Calculated properties

rev-vdW-DF2//r2SCAN+rVV10 predicts that the reaction H* + Cl* → HCl(g) (recombinative desorption) at neighbouring atoms of two dimers in one row (Ge-H and Sn-Cl) on hydrogen-passivated (2×1) reconstruction of the germanium (001) surface, outside the reaction site (2.56 nm² surface cell) (remark: not checked against measurements) has a ΔE to the non-interacting products (reaction energy) of 1.69 eV.